Calculated properties

| Compound | Case | Theory | Remark | Average Br–Rh ICOHP of added Br bonded to 4 Rh [eV] | ICOBI-derived mean bond order of Br–Rh bonds formed by added Br having 4 Rh in the first coordination shell |
|---|---|---|---|---|---|
| initially bare Rh(100), after adsorbing 10.5 Br per nm² | 1.15 nm² cell | r²SCAN+rVV10 | a rebuilt layer, which a real surface needn't reach; from a provisional projection; its electronic state is in doubt; r2SCAN+rVV10's magnetism here may be an artefact | -1.53 | 0.23 |